Simulation summary

With GGA-PBEsol, we obtain for bulk diffusion of Mg in fcc Al (remark: the same calculation in r2SCAN missed its lab check) an Em(Mg_Al–V_Al) of 0.58 eV.